Simulation summary

formula; space group; system; method; remark; E_form [eV]; observed
CuRh2Se4; #141; neutral Se monovacancy, 28-atom cell, from the pure elements; r2SCAN; -; 2.19; -
Se4TaW; #187; neutral Se monovacancy (next to 3 W), 24-atom cell, from the pure elements; rev-vdW-DF2; -; 3.45; -
Au; -; neutral monovacancy, 27-atom cell, from the pure elements; EAM (force field); -; 1.07; Au (Fm-3m): vacancy formation energy = 0.97 eV (mean of at least ten determinations)
HfZrSi2O8; Pm; neutral O vacancy (site 4 of 8), 24-atom cell, from the pure elements; r2SCAN; doubtful: it includes the strain energy of another functional's geometry; 6.13; -